Calculated properties

HSE06 on r2SCAN geometries run on a-In–Ga–Zn–O with cation ratio In:Ga:Zn = 2:1:2, In atom (bonded to 5 O; 3.37 Å from the defect) at an O vacancy (charge 0; the missing O was bonded to 2 Ga and 1 Zn; nearest metals Ga at 1.3 Å, Zn at 1.9 Å, Ga at 2.7 Å, Zn at 2.8 Å and In at 3.4 Å) (remark: such values missed their lab check, which had only other elements; a learned potential made the glass; includes a lasting rearrangement of the glass) finished: ¹¹⁵In C_Q = -188 MHz
r2SCAN ΔSCF run on a-In–Ga–Zn–O with cation ratio In:Ga:Zn = 5:1:3, metal with a share of the trapped electrons at an O vacancy holding one H (charge -1; with two electrons trapped on metals) (remark: not checked against measurements; a learned potential made the glass; without the cell's charged background, about 0.2 eV higher per unit of positive charge; most sites may ionize in a larger cell; most sites are probably less stable than at charge +1) finished: average In 3d binding energy shift of the 20 In atoms coordinated by 4 O, with respect to the In average in the defect-free film = -0.31 eV, average In 3d binding energy shift of the 6 In atoms coordinated by 5 O, with respect to the In average in the defect-free film = -0.44 eV
r2SCAN+rVV10 run on layered hexagonal (held flat) AlN with Li on 2.08% of the cation sites and Hf on 4.17% of the cation sites, stress-free, one quasi-random Al45Hf2LiN48 cell finished: effective CN of N = 4.6, average bond length l_av of N = 1.953 angstrom
r2SCAN run on amorphous oxide of In and Zn in the atomic ratio 1:3, O atom (of a hydroxyl; neighbours Zn at 2.00 Å (which has 4 O), Zn at 2.01 Å (4 O), In at 2.24 Å (3 O); H at 1.006 Å; 1.01 Å from the defect) at interstitial H (charge -1; as a hydroxyl; nearest metals Zn at 2.3 Å, Zn at 2.4 Å, Zn at 2.4 Å, In at 2.7 Å and Zn at 2.8 Å) (remark: not checked against measurements; a learned potential made the glass; it may ionize in a larger cell; metals trap two of the electrons, and in HSE06 such forms are almost never as stable as charge +1; includes a lasting rearrangement of the glass; without the cell's charged background, about 0.2 eV higher per unit of positive charge; with the core hole its sign may differ) finished: initial-state ΔBE(O 1s) vs. the O mean in the defect-free film = 0.60 eV, defect-induced initial-state shift in the O 1s binding energy of the same atom = 0.75 eV
optB88-vdW//rev-vdW-DF2 run on SiH3Cl* → SiH2Cl* + H* on the Si-terminated CoSi2(111) surface with 1.3 iPr-amd/nm² preadsorbed, 1.49 nm² cell, iPr-amd: N,N'-diisopropylacetamidinate (remark: the same calculation in rev-vdW-DF2 missed its lab check on clean surfaces' barriers; DFT didn't follow the whole path) finished: activation barrier relative to the adsorbed reactant = 0.74 eV, reverse E_a relative to isolated adsorbed products = 1.48 eV
ωB97M-V/SMD//B3LYP-D4 run on GeH2(GeH3)-GeH3 + HO2⁻ reaction (aqueous Ge-Ge oxidation, cluster model of Ge), one-step oxidation, [etchant] = 1 M, 2 extra explicit H2O (remark: this method missed its lab check; ωB97M-V's barriers for Ge and SiGe are far above those from measured etch rates) finished: ΔG‡ at 25 °C (maximum rise in G from the reactants or any prior minimum) = 121.8 kJ/mol, lg(k/s⁻¹) per bond from Eyring theory at 25 °C and c(etchant) = 1 mol/L = -8.6, log_10 of the second-order transition-state theory rate constant per bond in M⁻¹ s⁻¹ (25 °C, dilute limit) = -8.6
r2SCAN run on Ta (Im-3m), vacancy-mediated Fe diffusion, occupying the Ta lattice site, associated with a missing Ta atom (remark: not checked against measurements) finished: migration energy for three-dimensional diffusion = 1.31 eV, energy of the highest solute–vacancy exchange transition state above the lowest-energy solute–vacancy pair = 1.31 eV, solute–vacancy binding energy (positive = attractive) = 0.35 eV
HSE06 on r2SCAN geometries run on a-In–Ga–Zn–O with cation ratio In:Ga:Zn = 1:1:2, Ga atom (bonded to 4 O; 3.70 Å from the defect) at an O vacancy (charge 0; the missing O was bonded to 2 In and 1 Ga; nearest metals Ga at 1.5 Å, In at 1.7 Å, In at 2.2 Å, Ga at 3.3 Å and Ga at 3.5 Å) (remark: such values missed their lab check; a learned potential made the glass) finished: gallium-71 quadrupolar coupling C_Q = -14.5 MHz
TASK run on an O vacancy with added H near the interface of amorphous SiO2 on amorphous InGaZnO4, 1.5 Å into the amorphous SiO2 from interface 2 (remark: one site in one model; shallow levels aren't counted; the passivant doesn't stay bonded at the defect; includes a wider rearrangement of the stack) finished: equilibrium charge state for E_F = E_VBM of a-InGaZnO4 = 3 e, charge state of lowest formation energy at the conduction band minimum of amorphous InGaZnO4 = 1 e
a mean-field microkinetic model on optB88-vdW//rev-vdW-DF2 (worse than guessing on published processes) run on rhodium thermal ALD on the Rh(100) surface by alternating Rh(CH2CHCH2)(CO)2 and N2H4 pulses, doses: 10 Pa for 2 s then 100 Pa for 10 s, with 5 s purges (remark: this model missed its lab check; the model has no sink for the precursor's carbon, so any that stays limits growth; saturation is unsure, as dense layers rebuild the surface; no growth of Rh, with solid C favoured; that may be false, as this functional puts deposition too far uphill) finished: net Rh GPC at 100 °C = 0.00 atoms/nm², net Rh GPC at 200 °C = 0.0051 atoms/nm², net Rh GPC at 300 °C = 0.057 atoms/nm²
rev-vdW-DF2 run on 4H-SiC(0001), with one OH on each top Si atom, ordered monolayer of the aminosilane C10H12F5NSi (O-H* + R-SiMe2(NMe2) → O-SiMe2R* + HNMe2, R = pentafluorophenyl), grafting density 2.44 molecules/nm², 1 per simulation cell (remark: this kind of calculation missed its lab check; on the hexagonally stacked one of this polytype's two terraces; such changes were mostly too negative; the uncoated slab has two close forms, which differ in work function) finished: work function shift ΔΦ on coating (vacuum-level step, excluding band bending) = 0.79 eV
rev-vdW-DF2 run on α-cristobalite SiO2(101) with 4.9 single silanols per nm², band of the bend of OH bonded to Si (the lower in wavenumber of 2 such; one mode per cell) at the reacting site after the step O-H* + SiMe3(NEt2) → O-SiMe2(NEt2)* + CH4, 1.6 nm² cell (remark: such values missed their lab check in r2SCAN+rVV10; the product may have lower forms) finished: harmonic wavenumber = 1041 1/cm
r2SCAN on HSE06 geometries run on rutile GeO2, Au_Ge, charge 0, spin 1/2, about C2h symmetry, nucleus: Ge with 6 O at 1.86 to 1.91 Å, 3.47 Å from the atom with the most spin, mean of 4 alike finished: e²qQ/h of ⁷³Ge = 18.4 MHz, spin density integrated over the atom's Voronoi cell = 0.001 electrons
PBEsol on HSE06 geometries run on Ge, Co_Ge, at the measured lattice, charge 0, spin 1/2, about C3v symmetry, nucleus: Ge with 4 Ge at 2.44 to 2.45 Å, 6.17 Å from the atom with the most spin, mean of 3 alike (remark: another electronic state than HSE06's; may be spin-contaminated; the isotropic part lacks core polarization) finished: isotropic ⁷³Ge hyperfine constant = -14.7 MHz, uniaxial part (A∥ − A_iso)/2 of the Ge-73 hyperfine tensor = -0.55 MHz
rev-vdW-DF2 run on surface reaction CH4(a) → CH3(a) + H(a) on Mo(321) at a pre-existing CH3 coverage of 7.2 nm⁻², slab area 1.11 × 10⁻¹⁴ cm² per cell (remark: the search may have missed a lower arrangement of the layer) finished: carbon-hydrogen distance in the activated complex (bond being broken) = 1.43 angstrom, imaginary frequency of the transition state (magnitude, rigid slab) = 943 1/cm, net charge on the adsorbate at the saddle point (Bader partitioning) = -0.33 e, zero-point vibrational energy correction to the forward reaction barrier = -0.11 eV
r2SCAN molecular dynamics run on clean TiN(100) surface, one impact of a neutral 50 eV Ar atom, launched straight down at a 0 K slab, toward a spot 0.1 Å from the middle of the widest space between top atoms, on a line 1.40 Å from one top N and 1.58 Å from a second, depths counted down from the highest host atom, negative values lying above it (remark: one trajectory, not a mean) finished: total kinetic energy of the slab atoms after 438.8 fs = 9.38 eV
r2SCAN ΔSCF on r2SCAN+rVV10 geometries run on silicon (100) surface (2×1) whose dimers each carry one hydrogen atom and one OH group, with all the groups on the same side of the row, surface O atom (bonded to Si, and to Mo of the adsorbate; 0.1 Å above the adsorbate-free surface's top heavy atom) beside reacted Mo(NtBu)2(NMe2)2 (turned into C12H31MoN4 (with H from the slab, on O)), adsorbed at a surface density of 0.42 × 10¹⁴ per cm² (remark: its lab check passed, but had no case like this; the surface is metastable, as it has a lower form; other products may be lower) finished: O 1s BE (vs. E_vac of the adsorbate-free surface, one-point calibration to experiment) = 534.69 eV
rev-vdW-DF2 run on bare Al(111), ordered monolayer of the carboxylic acid C12H24O2 (R-COOH → RCOO* + ½ H2, R = undecyl), 4.15 molecules per nm², 2 per cell (remark: not checked against measurements) finished: work function of the bare surface = 4.23 eV
PBEsol run on single Zr adatom at a type-A step edge (square microfacet) of Pt(111) (remark: the same calculation in r2SCAN+rVV10 missed its lab check on metal adatoms; one such structure, met by chance) finished: adsorption energy referenced to the free atom, for the incorporated or reconstructed state = -10.086 eV
HSE06 ΔSCF on r2SCAN+rVV10 geometries run on bare rutile SnO2(110), F atom (in F5Mo; bonded to Mo, and to Sn of the surface) of reacted MoF6 (split into F5Mo (on O and Sn) and F (on Sn)), coverage 0.78 per nm² (remark: its lab check passed, but had no case like this; other products may be lower; less sure, as electrons probably drifted into a level that the hole pulls down) finished: F 1s BE (vs. E_vac of the adsorbate-free surface, one-point calibration to experiment) = 692.12 eV
HSE06 run on rhombohedral BaO3Ti, S_O finished: nearest-neighbour S–O distance, charge state +4 = 1.57 angstrom, off-center displacement of S (charge state +4) = 1.35 angstrom, nearest-neighbour S–O distance, charge state +2 = 1.68 angstrom, off-center displacement of S (charge state +2) = 0.26 angstrom, nearest-neighbour S–Ti distance, charge state 0 = 2.29 angstrom, off-center displacement of S (charge state 0) = 0.06 angstrom
r2SCAN+rVV10 run on amorphous Si2N2O with NH2, OH and NH surface densities of 1.7, 3.4 and 3.4 nm⁻², respectively, etch step (*O)SiF3 + HF(g) + HF(g) → *OH + HF(g) + SiF4(g) (HF breaking the last Si-O back bond, with a second HF as the proton's relay; once the site has reacted with 2 HF; the site also has a dative bond to *NH2), at the Si (initially F 1.64/1.64/1.67 Å, N 1.75 Å, O 1.77 Å) where the 1.77 Å bond breaks, 1.18 nm² cell area (remark: one patch of a glass that a learned potential made; one site of one small amorphous model; the reference surface relaxed to a lower form; the relay never takes the proton; the surface is metastable, as it has a lower form) finished: ZPE correction to E_TS (referenced to the separated reactants) = 0.10 eV
r2SCAN ΔSCF on r2SCAN+rVV10 geometries run on ZnO(0001) (wurtzite, hydroxylated, 5.6 bridging OH/nm²), surface O atom (bonded to H and Zn, and to In of the adsorbate; 0.5 Å above the adsorbate-free surface's top heavy atom) beside the adsorbed product of the step O-H* + In(acac)3 → O-In(acac)2* + Hacac, adsorbed at a surface density of 0.92 × 10¹⁴ per cm² (remark: its lab check passed, but had no case like this; the slab has an unscreened polarization field; the slab's own field lowers the top's lines by roughly 0.2 eV against the substrate's; the product may have lower forms) finished: O 1s BE (vs. E_vac of the adsorbate-free surface, one-point calibration to experiment) = 534.72 eV, XPS chemical shift of O 1s from the substrate component = 1.44 eV, initial-state term of ΔE_B(O 1s) relative to the substrate line = 0.36 eV
HISS run on interstitial oxygen close to the interface between Al2O3 and Al0.25Ga0.75N(0001), 5.9 Å into the Al0.25Ga0.75N from interface 1, the Ga face, (0001), of Al0.25Ga0.75N against Al2O3, bonded to 1 Al + 3 Ga at charge +2, bonded to 1 Al + 2 Ga at charge -2 (remark: one site in one model; its depth differs with its charge; the same calculation in HSE06 missed its lab check) finished: ε(0/-2) − E_VBM, Al0.25Ga0.75N = 3.52 eV
optB88-vdW on rev-vdW-DF2 geometries run on clean h-La2O3(0001) surface, ordered monolayer of the sulfonic acid C10H5F17O3S (R-SO3H → RSO3* + H*, R = 1H,1H,2H,2H-perfluorodecyl, H* on a surface anion), grafting density 2.49 molecules/nm², 1 per simulation cell (remark: not checked against measurements; includes a rearrangement of the surface) finished: per-molecule reaction energy ΔE_r (from the uncoated surface and gaseous reactant, ΔE_r < 0 favorable) = -3.79 eV
PBEsol on HSE06 geometries run on hexagonal gallium mononitride, Tc dopant on a Ga site, charge +2, spin 1, about C3v symmetry, nucleus: Tc with 4 N at 1.90 to 1.92 Å, part of the defect and with the most spin (remark: not checked against measurements) finished: ⁹⁹Tc quadrupole coupling χ = eQV_zz/h = -3.46 MHz
r2SCAN+rVV10 run on Cu adatom on free-standing h-BN monolayer containing a four-atom nanopore (one N and its three nearest neighbours) with one H attached to each of its 6 rim atoms, at the transition state for crossing the sheet finished: closest Cu–H distance = 2.05 angstrom
LAK on r2SCAN geometries run on amorphous oxide of Ga and Zn in the atomic ratio 1:5, Zn atom (bonded to 4 O; 3.90 Å from the defect) at interstitial H (charge +1; as a hydroxyl; nearest metals Zn at 2.3 Å, Zn at 2.5 Å, Zn at 2.5 Å, Zn at 2.6 Å and Zn at 2.7 Å) (remark: such values missed their lab check; a learned potential made the glass) finished: zinc-67 quadrupolar coupling C_Q = 23.8 MHz
HSE06 run on O vacancy near the interface of monoclinic HfO2 with its (001) face on amorphous SiO2, interface 2, 0.8 Å deep in the monoclinic HfO2 (remark: one site in one model; a lower state of another sort isn't counted; this method missed its lab check) finished: trap energy above the monoclinic HfO2 valence band, +2/+1 transition = 3.65 eV
harmonic transition-state theory on RPBE//rev-vdW-DF2 run on reaction C2H2* → 2 CH* on Si-terminated ZrSi2(021) (axes c < a < b) finished: log10 of the rate constant of the forward reaction in s⁻¹ at 200 °C = 0.1, log10 of the rate constant of the forward reaction in s⁻¹ at 300 °C = 2.4, log10 of the rate constant of the forward reaction in s⁻¹ at 400 °C = 4.1, log10 of the backward rate constant in site⁻¹ s⁻¹ at 300 °C and unit coverages = -3.2, log10 of the probability of reaction per surface impingement from the gas at 300 °C = 0.0
ωB97M-V/SMD//B3LYP-D4 run on second intermediate that forms as the OH⁻ ion splits the Si–N bond of an aqueous Si(OH)3-NHSi(NH2)3 cluster used to model Si3N4, 3 further explicit waters, etchant at 1 mol/L, associative path; at this point: adduct finished: Si-N Wiberg bond order (bond to the leaving group) = 0.36, IAO-derived charge of the silicon center = 1.85 e, IAO charge q(N) of the leaving atom = -0.95 e
PW6B95-D3(BJ)//ωB97X-D3(BJ) run on post-abstraction complex for RhH(PF3)4 + NH2 → Rh(PF3)4 + NH3 (gas phase), S = 1/2 (remark: not checked against measurements) finished: H_rel (298 K, separated reactants as zero) = -178.1 kJ/mol